When the etch step (*Ge)(*Si)(*SiF)SiF + HF(g) → (*Si)(*SiF)SiF2 + *GeH (HF breaking the Si-Ge back bond; Ge in place of one of the site's Si neighbours) on (2×1) Si(100) with one fluorine atom chemisorbed on each atom of the surface dimers (1.18 nm² cell) is calculated with HSE06-D3(BJ)//r²SCAN+rVV10 with a ωB97M-V cluster correction (remark: r2SCAN+rVV10 missed its lab check on barriers), the E_act (adsorbed reactants → TS) is 1.59 eV, the E(TS) − E(separated reactants) is 1.26 eV and the Ea (reverse) is 1.83 eV.